Computed values

Calculations on Ni2Ga2Ge (P-3m1, #164) with r2SCAN yield a ΔHf of -0.30 eV/atom. Calculations on Li6UZr2N6 (P-31m, #162) with r2SCAN yield a ΔHf of -1.24 eV/atom.